First-principles data

* ScSbS in P4/nmm: LAK volume 22.5 Å³/atom
* tin sesquiselenide in C2/c: GGA-PBEsol formation energy -0.28 eV/atom
* TaCoGa₂ in Cmcm: HSE (remark: without LO-TO splitting) highest zone-center phonon 296 cm-1
* Ce2PdPt5Al4 in Cmmm: r²SCAN (remark: doubtful) formation energy -1.09 eV/atom
* AgCu₂I₄ in P4̄2m, (110) biaxial strain, ε∥ = +2%, ε⊥ = 0: optB86b-vdW density of states within about 0.2 eV of the Fermi level 0.828 states/eV per atom
* LaMnTiSn2 in I-4m2: r²SCAN (remark: doubtful) volume 24.3 Å³/atom
* B5PN2Sb2 in Imm2: PET-OMAD-S (machine-learned potential) (remark: without LO-TO splitting) highest zone-center phonon 889 cm-1
* Mn2B in Fddd, +2.4% shear strain between [001] and [100]: PET-MAD-S 1.6 (machine-learned potential) energy relative to the unstrained cell 2.642 meV/atom, shear stress 4.137 GPa
* V₂Al in Cmcm: PET-MAD-S 1.6 (machine-learned potential) formation energy -0.19 eV/atom
* Ru₄Cu in I4/m, shear strain of +1.8% between the [100] and [001] directions: LDA density of states within about 0.2 eV of the Fermi level 1.274 states/eV per atom
* Pb₃Mg₃S₂Se₄ in P3̄m1: GGA-PBEsol electron effective mass 0.37 m_e
* CoNi₃GeSi₃ in Pm: PET-OMat-S (machine-learned potential) formation energy -0.44 eV/atom
* IrCoAl₂ in P4/mmm, +2% biaxial strain parallel to (001): WC density of states within about 0.2 eV of the Fermi level 0.303 states/eV per atom, mean Fermi velocity 4.231 10⁵ m/s, spin polarisation near the Fermi level 21.83 %, largest spin moment on one atom 0.353 μB
* ZrNbMn₂ in I4₁/amd, alternating spin-up and spin-down (110) planes: GGA-PBEsol density 8.336 g/cm³, mean distance to the nearest neighbour 2.620 Å
* Hf₃CdHg₂Ga₆ in C2/m, under an applied pressure of 6 GPa: GGA-PBEsol density of states within about 0.4 eV of the Fermi level 0.307 states/eV per atom
* Sc₄SbTe₄ in C2/m, -1% [001] uniaxial strain: HSE volume 27.5 Å³/atom
* MgMn₃Hg₂Te₆ in C2: r²SCAN largest spin moment on one atom 4.436 μB
* Ba2PtO2F2 in I4/mmm: r²SCAN formation energy -2.77 eV/atom
* BaVSSe₂ in Amm2, without spin polarization: vdW-DF-cx (remark: doubtful: the average over energy may be far from the value at the Fermi level itself, and can even change the other way) density of states within about 0.2 eV of the Fermi level 0.836 states/eV per atom
* CaZnCdSeO₆ in R3: B3PW91 (remark: doubtful: the cells may differ in a second way, such as a distortion that only some of them made, so their differences needn't come from the stated change) calculated smallest direct gap 3.734 eV
* CdPt₂Al in P4/mmm: GGA-PBEsol lowest optical phonon at the zone centre (negative if imaginary) 71.82 cm⁻¹
* Ni₂HfSi in Pmma: LAK density of states within about 0.2 eV of the Fermi level 0.481 states/eV per atom
* UZnGa in P6₃/mmc: HSE (remark: doubtful) formation energy -0.36 eV/atom
* CaSnAs₂O₈ in C2/m: HSEsol calculated band gap 4.11 eV